- InGaZnO4 (amorphous, quench rate = 270 K/ps), Ga atom (bonded to 4 O; to 5 O without the defect; 3.19 Å from the defect) at interstitial H (charge -1; as H on metal; nearest metals Zn at 1.7 Å, In at 1.8 Å, Zn at 2.9 Å, Ga at 3.2 Å and In at 3.4 Å): LAK on r²SCAN geometries (remark: such values missed their lab check; a learned potential made the glass; usually not the lowest form at this charge; includes a lasting rearrangement of the glass) ⁷¹Ga C_Q -17.2 MHz